Computed values

copper (Cu) (Fm-3m), strained along the (111) plane normal, no lateral cell relaxation | r²SCAN (remark: past the first instability in r2SCAN) | interatomic distance for the most elongated Cu–Cu neighbor pair under 15.8% tensile strain: 2.798 Å | interatomic distance for the most elongated Cu–Cu neighbor pair under 16.5% tensile strain: 2.812 Å | interatomic distance for the most elongated Cu–Cu neighbor pair under 18% tensile strain: 2.838 Å | interatomic distance for the most elongated Cu–Cu neighbor pair under 21% tensile strain: 2.891 Å | interatomic distance for the most elongated Cu–Cu neighbor pair under 24% tensile strain: 2.945 Å | interatomic distance for the most elongated Cu–Cu neighbor pair under 27% tensile strain: 2.999 Å